Pb-doped SiGe (F-43m, 6.25% of Ge sites substituted, 1.5×10²¹ cm⁻³), ordered alloy supercell, periodic charge-neutral doping, pristine r2SCAN lattice constants, SOC not included by LAK on r2SCAN geometries (remark: not checked against measurements) => scattering potential of the dopant for conduction electrons (product of cell volume and r.m.s. matrix element, wave vector change 1.13 Å⁻¹, 0.07 eV from the band edge) 54 eV Å³
Ga-site-doped InGaZnO4 (R3m, Ge/(Ge + Ga) = 6.25 at.%, N_Ge = 7.7×10²⁰ cm⁻³), crystalline, Ga and Zn in distinct layers, ordered neutral dopants, lattice constants fixed at pristine r2SCAN values, SOC neglected by TASK on r2SCAN geometries (remark: not checked against measurements) => scattering potential of the dopant for conduction electrons (product of cell volume and r.m.s. matrix element, wave vector change 0.60 Å⁻¹, 1.09 eV from the band edge) 85 eV Å³
SnO2 (P42/mnm) doped on the Sn site at an atomic ratio P/(P+Sn) of 4.17% (1.1×10²¹ cm⁻³), periodically doped with neutral impurities, r2SCAN cell parameters from before doping, excluding SOC by HSE06 on r2SCAN geometries (remark: not checked against measurements) => scattering potential of the dopant for conduction electrons (product of cell volume and r.m.s. matrix element, wave vector change 0.65 Å⁻¹, 1.50 eV from the band edge) 4 eV Å³
Si (Fd-3m) with As on 0.781% of the Si sites (3.9×10²⁰ cm⁻³), periodic array of neutral dopants, at the undoped r2SCAN lattice, no spin-orbit coupling by HSE06 on r2SCAN geometries (remark: not checked against measurements) => scattering potential of the dopant for conduction electrons (product of cell volume and r.m.s. matrix element, wave vector change 0.58 Å⁻¹, 0.04 eV from the band edge) 35 eV Å³
R3m InGaZnO4 with 2.78% of the O atoms replaced by H (1.4×10²¹ cm⁻³), crystal with Ga and Zn in separate layers, periodic array of neutral dopants, site beside 1 Ga and 3 Zn, at the undoped r2SCAN lattice, site symmetry m, no spin-orbit coupling by LAK on r2SCAN geometries (remark: not checked against measurements) => scattering potential of the dopant for conduction electrons (product of cell volume and r.m.s. matrix element, wave vector change 0.73 Å⁻¹, 1.51 eV from the band edge) 110 eV Å³
heavily titanium-doped SnO2 (P42/mnm) with 3.12% tin-site substitution (8.6×10²⁰ cm⁻³), periodically doped with neutral impurities, r2SCAN cell parameters from before doping, excluding SOC by r2SCAN meta-GGA (remark: not checked against measurements) => scattering potential of the dopant for conduction electrons (product of cell volume and r.m.s. matrix element, wave vector change 0.66 Å⁻¹, 1.28 eV from the band edge) 78 eV Å³
As-substituted 3C-SiC (F-43m) at a doping level of 1.8×10²¹ atoms/cm³ (3.7% of Si lattice positions), periodically doped with neutral impurities, r2SCAN cell parameters from before doping, excluding SOC by LAK on r2SCAN geometries (remark: not checked against measurements) => scattering potential of the dopant for conduction electrons (product of cell volume and r.m.s. matrix element, wave vector change 0.96 Å⁻¹, 0.89 eV from the band edge) 16 eV Å³
Ga-site-doped InGaZnO4 (R3m, Y/(Y + Ga) = 6.25 at.%, N_Y = 7.7×10²⁰ cm⁻³), crystalline, Ga and Zn in distinct layers, ordered neutral dopants, lattice constants fixed at pristine r2SCAN values, SOC neglected by LAK on r2SCAN geometries (remark: not checked against measurements) => scattering potential of the dopant for conduction electrons (product of cell volume and r.m.s. matrix element, wave vector change 0.60 Å⁻¹, 1.09 eV from the band edge) 45 eV Å³
heavily As-doped Si3Ge (P-4m2) with 6.25% substitution on the Ge sublattice (7.5×10²⁰ cm⁻³), ordered alloy supercell, periodic charge-neutral doping, pristine r2SCAN lattice constants, SOC not included by LAK on r2SCAN geometries (remark: not checked against measurements) => scattering potential of the dopant for conduction electrons (product of cell volume and r.m.s. matrix element, wave vector change 0.57 Å⁻¹, 0.21 eV from the band edge) 23 eV Å³
Zn-site-doped ZnO (P63mc, [Si]/([Si]+[Zn]) = 2.78%, N_Si = 1.2×10²¹ cm⁻³), periodically doped with neutral impurities, r2SCAN cell parameters from before doping, excluding SOC by TASK on r2SCAN geometries (remark: not checked against measurements) => scattering potential of the dopant for conduction electrons (product of cell volume and r.m.s. matrix element, wave vector change 0.60 Å⁻¹, 1.05 eV from the band edge) 38 eV Å³
Si3Ge (P-4m2 phase) in which phosphorus substitutes for 2.08% of the silicon (7.5×10²⁰ P atoms per cubic centimeter), ordered alloy, periodic array of neutral dopants, site beside 4 Si, at the undoped r2SCAN lattice, site symmetry -42m, no spin-orbit coupling by LAK on r2SCAN geometries (remark: not checked against measurements; another form is close in energy, and other methods may prefer it) => scattering potential of the dopant for conduction electrons (product of cell volume and r.m.s. matrix element, wave vector change 0.57 Å⁻¹, 0.21 eV from the band edge) 18 eV Å³
Te-substituted 3C-SiC (F-43m) at a doping level of 1.8×10²¹ atoms/cm³ (3.7% of Si lattice positions), ordered neutral dopants, r2SCAN lattice parameters of the pristine host, site symmetry -43m, spin-orbit coupling neglected by TASK on r2SCAN geometries (remark: not checked against measurements; another form is close in energy, and other methods may prefer it) => scattering potential of the dopant for conduction electrons (product of cell volume and r.m.s. matrix element, wave vector change 0.96 Å⁻¹, 0.89 eV from the band edge) 2 eV Å³
β-Ga2O3 (C2/m) with H on 2.78% of the O sites (1.6×10²¹ cm⁻³), periodic array of neutral dopants, site beside 3 Ga (1 of them tetrahedral), at the undoped r2SCAN lattice, site symmetry m, no spin-orbit coupling by HSE06 on r2SCAN geometries (remark: not checked against measurements; another form is close in energy, and other methods may prefer it) => scattering potential of the dopant for conduction electrons (product of cell volume and r.m.s. matrix element, wave vector change 0.67 Å⁻¹, 1.21 eV from the band edge) 180 eV Å³
Sn-doped SiGe (F-43m, 6.25% of Ge sites substituted, 1.5×10²¹ cm⁻³), ordered alloy supercell, periodic charge-neutral doping, pristine r2SCAN lattice constants, SOC not included by LAK on r2SCAN geometries (remark: not checked against measurements) => scattering potential of the dopant for conduction electrons (product of cell volume and r.m.s. matrix element, wave vector change 1.13 Å⁻¹, 0.07 eV from the band edge) 16 eV Å³
ZnO (P63mc) with Si on 6.25% of the Zn sites (2.6×10²¹ cm⁻³), periodic array of neutral dopants, at the undoped r2SCAN lattice, no spin-orbit coupling by LAK on r2SCAN geometries (remark: not checked against measurements) => scattering potential of the dopant for conduction electrons (product of cell volume and r.m.s. matrix element, wave vector change 0.60 Å⁻¹, 1.05 eV from the band edge) 57 eV Å³
β-Ga2O3 (C2/m) with Nb on 8.33% of the Ga sites (3.2×10²¹ cm⁻³), periodic array of neutral dopants, site beside 6 O, at the undoped r2SCAN lattice, site symmetry m, no spin-orbit coupling by TASK on r2SCAN geometries (remark: not checked against measurements; dopant states pin the Fermi level, so the carrier count is an estimate) => scattering potential of the dopant for conduction electrons (product of cell volume and r.m.s. matrix element, wave vector change 0.87 Å⁻¹, 1.74 eV from the band edge) 29 eV Å³